DFT results

NiRbO2 in Cmcm
functional: r²SCAN+rVV10
ΔHf: -1.33 eV per atom